First-principles data

crystal	space group	method	magnetization M [μB per atom]
K2MnO3	P-1	r2SCAN+U	0.00